- am-InGaZnO4, O atom (bonded to 1 Ga and 2 Zn; 3.00 Å from the defect) at interstitial H (charge -1; as H on metal; nearest metals Ga at 1.6 Å, Zn at 2.0 Å, Ga at 2.8 Å, In at 3.0 Å and Ga at 3.3 Å): r²SCAN (remark: such values missed their lab check; a learned potential made the glass; usually not the lowest form at this charge; includes a lasting rearrangement of the glass) ¹⁷O quadrupole coupling constant (C_Q) 4.51 MHz, η (EFG) 0.16
- Cl interstitial in amorphous In-Ga-Zn-O (In:Ga:Zn = 4:2:3), at a site where it rests at charge -1 as a chloride ion, with Cl bonded to Zn at 2.61 Å, In at 2.61 Å, In at 2.87 Å, In at 2.90 Å, Fermi level at the conduction band minimum, against ½Cl2: HSE06 (remark: a learned potential made the glass; not checked against measurements; one site in one model) formation energy at charge -1 -0.43 eV
- amorphous Al2O3 film surface with an areal OH density of 7.2/nm², reaction OctPO3H2 → C8H18O3P* + H* (by O-H scission; OctPO3H2 = octylphosphonic acid), in-plane cell area 2.22 nm²: optB88-vdW//r2SCAN+rVV10 (remark: not checked against measurements; one patch of a glass that a learned potential made; other bonds change too; the slab has a lower form) reaction energy to the adsorbed products relative to the separated reactants (annealed surface) -2.87 eV
- bare C54 TiSi2(001) surface, reaction C3H9Si* + H2O → C3H10Si + OH* at a full inhibitor layer of (dimethylamino)trimethylsilane (bound by SiMe3(NMe2) → SiC3H9* + C2H6N*; 1.3 per nm²), A = 1.57 nm², P = 10 Pa: transition-state theory on optB88-vdW//r2SCAN+rVV10 (remark: r2SCAN+rVV10 missed its lab check on layers' densities and losses; the slab has a lower form; with estimated vibrations) Arrhenius activation energy for reaction from the adsorbed state (250 °C) 0.39 eV, log10 k_fwd (k_fwd in s⁻¹, adsorbed reactant) at 250 °C 8.5, base-10 logarithm of the reverse rate coefficient in s⁻¹ at 250 °C 2.1, log10(k_des/s⁻¹) of the gaseous product at 250 °C 12.6, log10 of the reactive uptake coefficient at 250 °C -2.0
- Si–O bond hydrolysis of Si(OH)F2-OH in water, extra explicit H2O: 3, medium: pure water, mechanism: associative: ωB97M-V/SMD//B3LYP-D4 (remark: this method missed its lab check; a lower path may exist) contribution of the gas-phase electronic energy to Δ‡G at T = 25 °C 78.5 kJ/mol, implicit solvation term in ΔG‡ (25 °C) -57.3 kJ/mol, zero-point correction to the Gibbs free energy barrier at 25 °C 4.3 kJ/mol, finite-temperature enthalpy correction to the Gibbs free energy barrier (without ZPVE) at 25 °C -2.3 kJ/mol, entropic contribution (−TΔS‡) to the Gibbs free energy of activation at 25 °C 45.5 kJ/mol
- rearranged form of fluorinated wurtzite ZnO(10-10), with F, 1.34 nm² slab cell: r2SCAN+rVV10 Ev of the slab's upper half relative to E_vac -7.57 eV, lowest empty level of the top half of the slab, measured from vacuum -5.74 eV
- (010) 180° domain wall in orthorhombic Pca21 ZrO2, unflipped tetragonal pattern, half-cell-shifted polar layers, under 0% (a) and +3% (b) strain orthogonal to the polar axis: PBEsol (remark: not checked against measurements) domain wall energy per unit area 221 mJ/m², Eb for whole-wall migration by one step, oxygen staying within its cation tetrahedron 54.9 mJ/m², difference in polarization between the two sides of the wall, O staying in its cation tetrahedron 99.2 μC/cm2
- GaN (wurtzite), Fe content 25% of cation sites, fully relaxed, single Ga36Fe12N48 SQS: LDA (remark: not checked against measurements; an electronic state is unsure) cell length a 3.144 angstrom, c lattice parameter 5.128 angstrom
- β-Si3N4(0001) slab carrying 6.0 OH and 6.0 NH surface groups per nm², reaction O-H* + Ru(EtCp)2 → O-Ru(EtCp)* + EtCpH (Ru(EtCp)2 = bis(ethylcyclopentadienyl)ruthenium) at a full inhibitor layer of bis(dimethylamino)dimethylsilane (bound by SiMe2(NMe2)2 + H* → SiC4H12N* + C2H7N; 2.0 per nm²), less one molecule per cell,, A = 1.50 nm², P = 10 Pa: transition-state theory on r2SCAN+rVV10 (remark: not checked against measurements; from a constrained structure, not a true saddle; the slab has a lower form; with estimated vibrations) base-10 logarithm of the per-site net rate in s⁻¹ at 150 °C, assuming no competing reactions -17.2, base-10 logarithm of the per-site net rate in s⁻¹ at 250 °C, assuming no competing reactions -12.9, base-10 logarithm of the per-site net rate in s⁻¹ at 350 °C, assuming no competing reactions -10.0
- bare Mo(110), C atom (bonded to H and 2 C, and to Mo of the surface) of intact adsorbed (benzene)(1,3-cyclohexadiene)ruthenium, coverage 0.89 per nm²: r2SCAN ΔSCF on r2SCAN+rVV10 geometries (remark: not checked against measurements; partly dissociated, with a bond stretched by over 18%) core-level C 1s binding-energy shift (relative to C bonded to H, 2 C and Ru in gaseous Ru(C6H6)(chd), 1.42, 1.42 and 2.21 Å from its heavy neighbours, after adding the adsorbate-free surface's work function) -2.13 eV, initial-state part of the C 1s shift (relative to C bonded to H, 2 C and Ru in gaseous Ru(C6H6)(chd), 1.42, 1.42 and 2.21 Å from its heavy neighbours, after adding the adsorbate-free surface's work function) 0.29 eV, final-state (screening) part of the C 1s shift (relative to C bonded to H, 2 C and Ru in gaseous Ru(C6H6)(chd), 1.42, 1.42 and 2.21 Å from its heavy neighbours, after adding the adsorbate-free surface's work function) -2.42 eV
- Si–O scission (cluster: Si(CH3)(OH)2-OH, model for: low-k SiCOH, etchant: aq. F⁻), associative pathway, 3 additional explicit waters, etchant concentration 1 mol/L: ωB97M-V/C-PCM//B3LYP-D4 (remark: this method missed its lab check) activation free energy at 25 °C (largest rise from the reactants or any earlier minimum) 75.1 kJ/mol, log10 of the Eyring rate constant per bond (s⁻¹) at 25 °C and 1 M etchant -0.4
- hydroxylated m-HfO2(-111) with 2.3 terminal and 2.3 bridging OH groups per nm², band of the skeletal bend at CH bonded to two C (mixed with the skeletal bend at C bonded to two C and N; the 2nd highest in wavenumber of 3 such; 2 modes per cell) at the reacting site after the step OH* + aniline → NHPh* + H2O, 1.3 nm² per periodic cell: r2SCAN+rVV10 (remark: such values missed their lab check in r2SCAN+rVV10; the product may have lower forms) intensity-weighted centroid of the harmonic frequencies 608 cm⁻¹, vibrational wavenumber in the harmonic approximation with hydrogen exchanged for deuterium 573 cm⁻¹
- eta-MgZn2, r2SCAN lattice parameters and atomic positions: PBEsol + Boltzmann transport with a constant mean free path (remark: not checked against measurements) transverse orbital magnetoresistance Δρ/ρ at Bλ = 100 T nm (averaged over three axes) 4.5 %, transverse orbital magnetoresistance Δρ/ρ at Bλ = 1000 T nm (averaged over three axes) 110 %, relative resistivity change from orbital motion in a longitudinal magnetic field, averaged over three axes at Bℓ = 100 T nm 1.9 %, relative resistivity change from orbital motion in a longitudinal magnetic field, averaged over three axes at Bℓ = 1000 T nm 29 %
- gas-phase dissociative ionization e⁻ + AlH(NMe2)2 → AlH(NMe2) + NMe2⁺ + 2 e⁻: B2GP-PLYP-D3(BJ)//ωB97X-D3(BJ) (remark: not checked against measurements; a ground state's spin is unsure; the ion is taken intact, though it has a lower isomer) thermochemical threshold Eth(0 K) 12.71 eV
- a-In-Zn-O (cation ratio In:Zn = 1:3), Zn atom (neighbours O at 1.91, 1.91 and 1.92 Å; H at 1.80 Å; nearest metal Zn at 2.84 Å; 1.8 Å from the defect) at an O vacancy holding two H (charge +1; as two H on metals; the missing O was bonded to 1 In and 3 Zn; nearest metals In at 1.9 Å, Zn at 2.1 Å, Zn at 2.2 Å, Zn at 2.4 Å and In at 3.3 Å): HSE06 on r2SCAN geometries (remark: a learned potential made the glass; the structure isn't a minimum in HSE06; the isotropic part lacks core polarization; this form is never the stable one in HSE06) A_iso(⁶⁷Zn) -37.9 MHz, ⁶⁷Zn hyperfine principal value (smallest in magnitude) -24.0 MHz, ⁶⁷Zn hyperfine tensor eigenvalue of second-largest magnitude -41.0 MHz, principal ⁶⁷Zn HFCC (largest in magnitude) -48.7 MHz
- bare Ru(0001) versus dried amorphous SiO2, with strained, exposed Si and 1.4 free OH per nm², initial uptake of RuO4 with no inhibitor, p_precursor = 10 Pa: transition-state theory on optB88-vdW//r2SCAN+rVV10 (no better than guessing on published processes) (remark: r2SCAN+rVV10 missed its lab check on sticking probabilities; first steps on ideal surfaces, not a film's selectivity; one patch of a glass that a learned potential made; the limits are for a further step that takes 1 s or no time; the slab has a lower form; this approach missed its lab check on selectivity; uptake on Ru(0001) may be too high; uptake on dried SiO2 may be too high) lower limit of log10 of the uptake rate on Ru(0001) over that on dried SiO2 (150 °C) 0.0, lower limit of log10 of the uptake rate on Ru(0001) over that on dried SiO2 (250 °C) 0.0, lower limit of log10 of the uptake rate on Ru(0001) over that on dried SiO2 (350 °C) 0.0, upper limit of log10 of the uptake rate on Ru(0001) over that on dried SiO2 (150 °C) 7.2, upper limit of log10 of the uptake rate on Ru(0001) over that on dried SiO2 (250 °C) 9.1, upper limit of log10 of the uptake rate on Ru(0001) over that on dried SiO2 (350 °C) 10.4
- Rh (Fm-3m, No. 225), migration of the Cl interstitial: r²SCAN (remark: not checked against measurements; the small cell strains the interstitial, raising its energy; the small cell strains the saddle, raising its energy) migration energy for three-dimensional diffusion excluding zero-point energy 1.31 eV, migration energy for three-dimensional diffusion including zero-point energy 1.30 eV
- InAs (F-43m, No. 216), (111) CTB, rotation-type twin, normal tensile strain ε⊥ = 3%, enthalpy at the fixed stress of that strain: HSE06 on r2SCAN geometries potential energy offset for electrons across the fault, cation-face side minus anion-face side 0.010 eV
- monoclinic Ga2O3, point defect Cr_Ga, 6-fold O-coordinated Ga site, mean distance 2.00 Å, total magnetic moment 1 μB for q = +2 and 2 μB for q = +1, metastable configuration for q = +2: HSE06 + one-dimensional multiphonon theory (remark: may be a broken-symmetry spin state; the carrier changes its orbital on the way; the host also self-traps holes; the repulsion is overstated; such values missed their lab check badly, and real capture can be far faster) direct multiphonon hole capture cross-section at 300 K, charge state +1 9.8e-23 cm², direct multiphonon hole capture cross-section at 450 K, charge state +1 4e-21 cm², Cp (300 K, direct multiphonon capture, defect charge q = +1 before capture) 5.9e-16 cm³/s, local Arrhenius activation energy of the cross-section for capturing a hole at charge +1, near 300 K 0.26 eV
- GeSi3 (P-4m2, No. 115), point defect Cu_Ge, ordered alloy: r2SCAN with HSE06 band edges (remark: this method missed its lab check on levels) zero-phonon line energy E_ZPL for capture of a hole by the defect with charge -1 0.47 eV, lattice relaxation energy for hole capture by the -1 charge state 0.12 eV, average phonon energy ⟨ħω⟩ for hole trapping at a defect of charge -1 31 meV, lower-bound Huang-Rhys factor for capture of a hole by the defect with charge -1 3.9, classical activation barrier to radiationless hole capture at a centre of charge -1 0.25 eV, photoluminescence linewidth at 300 K for recombination of a valence-band hole with the defect in charge state -1 0.20 eV
- amorphous In-Ga-Zn-O (In:Ga:Zn = 1:4:1), O atom (bonded to 2 Ga and 1 Zn at 1.84 to 1.91 Å), quenched sample no. 1, free of defects: LAK on r2SCAN geometries (remark: such values missed their lab check; a learned potential made the glass) ¹⁷O quadrupole coupling constant (C_Q) 4.83 MHz
- elementary step SiH2OCH(CH2N(CH3)2)(CH3)* → SiH2* + dmap* over Cu(111), dmap: 1-dimethylamino-2-propoxide: RPBE//rev-vdW-DF2 activation energy (Ea) relative to the adsorbed reactant state 1.37 eV
- an antiparallel bilayer of SnS2 midway between AbC AcB and AbC BaC stacking, sites lettered from the bottom, anions in capitals, doped by two symmetric gates, carriers at 300 K, atoms held fixed: rev-vdW-DF2 (remark: not checked against measurements) electronic free energy relative to AbC AcB stacking with 3×10¹³ holes per cm² 19.18 meV per unit cell, electronic free energy relative to AbC AcB stacking with 1×10¹³ holes per cm² 19.30 meV per unit cell, electronic free energy relative to AbC AcB stacking with 0.3×10¹³ holes per cm² 19.26 meV per unit cell, electronic free energy relative to AbC AcB stacking with no carriers 19.23 meV per unit cell, electronic free energy relative to AbC AcB stacking with 0.3×10¹³ electrons per cm² 18.95 meV per unit cell, electronic free energy relative to AbC AcB stacking with 1×10¹³ electrons per cm² 18.35 meV per unit cell
- wurtzite GaN with Ca on 4.17% of the cation sites and Ta on 2.08% of the cation sites, stress-free, one quasi-random Ga45Ca2TaN48 cell, single domain: LDA (remark: not checked against measurements) elastic stiffness C11 336 GPa, elastic stiffness C12 136 GPa, elastic stiffness C13 107 GPa, elastic stiffness C33 359 GPa, elastic stiffness C44 87 GPa
- Ni5Al3 (Cmmm, No. 65), point defect Al_Ni, site multiplicity 4, site symmetry 2mm, a < b: RPBE + dilute-defect thermodynamics with r2SCAN vibrations (remark: not checked against measurements) log10 of the equilibrium defect site fraction (per lattice site) at 400 °C, on-stoichiometry -10.9, log10 ceq (per lattice site) at 400 °C, Al-rich by 0.2 at.% -9.8, log10 ceq (per lattice site) at 400 °C, Ni-rich by 0.2 at.% -12.0
- iron–palladium neutral-atom pair in isolation, lowest-energy spin-unrestricted solution found: scalar-relativistic r2SCAN difference between the numbers of majority- and minority-spin electrons at 0.3 Å 2, difference between the numbers of majority- and minority-spin electrons at 0.35 Å 2, difference between the numbers of majority- and minority-spin electrons at 0.4 Å 2, difference between the numbers of majority- and minority-spin electrons at 0.45 Å 2, difference between the numbers of majority- and minority-spin electrons at 0.5 Å 2, difference between the numbers of majority- and minority-spin electrons at 0.6 Å 2
- reaction SbHF2(g) → SbF2(g) + H(g): B2GP-PLYP-D3(BJ)//ωB97X-D3(BJ) (remark: not checked against measurements) bond dissociation energy (BDE) at 0 K 2.61 eV
- gas-phase dissociative ionization e⁻ + 4-MeC6H4NH2 → C7H7 (SMILES Cc1cc[c]cc1) + NH2⁺ + 2 e⁻, parent molecule: 4-methylaniline: ωB97M-V//ωB97X-D3(BJ) thermochemical threshold Eth(0 K) 15.61 eV
- amorphous In-Ga-Zn-O (In:Ga:Zn = 3:1:2), O atom (neighbours Ga at 1.81 Å (which has 5 O), Zn at 2.01 Å (4 O), In at 2.09 Å (6 O), In at 2.48 Å (6 O)), defect-free, melt-quenched sample 2, broadened by 1 eV, energy scale aligned to the experimental peak of ZnO: r2SCAN with a full core hole (remark: such values missed their lab check; a learned potential made the glass) O K-edge XAS peak position (5th of 5 peaks) 544.7 eV
- YAG (Y3Al5O12) (Ia-3d), Mo on Y's site: r2SCAN with HSE06 band edges (remark: less sure for a partly filled d or f shell; the host's gap may be too narrow) ε(+/2+) − Ev 2.20 eV, Ec − ε(+/2+) 4.05 eV, ε(0/+) − Ev 4.03 eV, Ec − ε(0/+) 2.22 eV, ε(-/0) − Ev 5.61 eV, Ec − ε(-/0) 0.64 eV
- P42/nmc tetragonal HfO2, Ba on 6.25% of cation sites, compensating O vacancies on 3.12% of O sites, film constrained in plane to the (001) net of the polar phase, biaxially strained by +2%, own lowest-energy orientation, alloy modeled by one Hf30Ba2O62 SQS: r2SCAN+rVV10 (remark: not checked against measurements; the tetragonal cell is distorted, and is tetragonal only on average) average high-frequency dielectric constant ε∞ 4.62
- elementary step MoOCl4* → MoCl4* + O* on Si-terminated MoSi2(10-11) (hexagonal phase): r2SCAN+rVV10//rev-vdW-DF2 (remark: the same calculation in rev-vdW-DF2 missed its lab check; it probably has a faster way to split; only an estimate, as no saddle converged; further bonds break past the saddle) activation energy (Ea) relative to the adsorbed reactant state 0.81 eV, energy of the activated complex relative to the reactant in the gas phase -3.03 eV